- VRb2Cl2Br4 [I4/mmm, no. 139], two-up, one-down spin sequence: sX-LDA total magnetic moment per atom 0.0 μ_B/atom
- Sr2NiTeO6 [Immm], spins parallel: LDA (VWN) total magnetic moment per atom 0.1 μ_B/atom